We ran revTPSS on SnWO5 [No. 31] (remark: doubtful: it includes the strain energy of another functional's geometry) and found that its formation energy per atom is -1.69 eV/atom.

When Sn2CGe [No. 115] (at p = 3 GPa) is calculated with DFT (LDA) (remark: without LO-TO splitting), the highest phonon wavenumber at q = 0 (without LO–TO splitting) is 510 cm⁻¹.

We ran DFT-PBE on NaFe2O3 [P-3m1] (remark: not the ground state) and found that its net magnetic moment μ is 1.50 μ_B/atom.

We ran DFT-PBE on Nb2TaGeO8 [No. 25] and found that its DOS within ~0.4 eV of E_F is 0.354 states/eV per atom.

When Cd2As3I [No. 15] is calculated with DFT-PBE, the mean distance between the cadmium site and the 2 closest atoms is 2.700 Å.

When marcasite-type OsAs2 is calculated with DFT-PBEsol, the first-shell Os bond distance (max.) is 2.483 Å.

We ran DFT (LDA) on NbMo3 [No. 65] (-2% strain applied along the [010] axis) and found that its DOS within ~0.2 eV of E_F is 0.524 states/eV per atom and its mean Fermi velocity ⟨v_F⟩ is 7.026 10⁵ m/s.

We ran DFT-r2SCAN on HfZr2TiO8 [C222] (+1.6% uniaxial strain along [001], other dimensions held) and found that its strain energy is 2.948 meV atom⁻¹ and its uniaxial stress (tension positive) is 4.318 GPa.

We ran DFT-HSE06 on Ge2Si [No. 44] (at p = 4 GPa) and found that its theoretical minimum direct band gap is 1.693 eV.

We ran HSE06@PBE on In4Ga2P3As3 [Cm] (-1.5% biaxial strain in the (001) plane) and found that its theoretical minimum direct band gap is 1.017 eV.

When La2PtAlPb2 [No. 44] is calculated with DFT-r2SCAN, the theoretical E_g is 0.00 eV.

When B20 NiSi [No. 198] is calculated with DFT-PBEsol, the lowest Γ-point phonon frequency excluding acoustic modes (imaginary reported as negative) is 117.0 cm⁻¹.

When YInN2 [No. 166] is calculated with DFT-PBE, the bulk elastic modulus is 156 GPa.

We ran DFT-PBEsol on NbMoN2 [No. 187] and found that its cell parameter a is 2.892 Å, its unit cell dimension c is 5.671 Å, its ρ_calc is 8.768 g/cm3, its mean NN distance is 2.182 Å, its shortest Nb–neighbor distance in the first coordination shell is 2.208 Å and its first-shell Nb bond distance (max.) is 2.208 Å.

We ran rev-vdW-DF2 on TaNbW2Se8 [No. 25] and found that its first-shell Ta bond distance (max.) is 2.592 Å.

We ran DFT-HSE06 on BiSbTe3 [C2/m] (C2/m order with 56% unlike pairs) and found that its theoretical E_g is 0.34 eV.